Calculated properties

surface reaction cyclo[CCCH2CH2CCCH2CH2](ads) → cyclo[CCCH2CH2CCCH2CH](ads) + H(ads) on Ir(100) by rev-vdW-DF2 (remark: this method missed its lab check) → Ea from the adsorbed reactant 0.83 eV